Computed values

Cu2GeSe3 (Cmc21)
functional: HSE06
remark: doubtful: it includes the strain energy of another functional's geometry
relative energy E_rel (reference: Imm2 structure): 3.24 meV atom⁻¹